DFT results

beta-Si₃N₄, point defect V(N), charge -2, spin 1/2, on the N site with 3 Si at a mean 1.74 Å, about Cs symmetry, nucleus: N with 3 Si at 1.70 to 1.83 Å, 1.83 Å from the atom with the most spin by HSE => isotropic ¹⁴N hfcc 43.7 MHz, b(¹⁴N) in A∥ = a + 2b 2.30 MHz, e²Qq/h (¹⁴N) -2.41 MHz, quadrupolar asymmetry parameter ηQ 0.38, local spin population from Voronoi analysis 0.062 electrons, PAW-sphere s spin population of the atom 0.014 electrons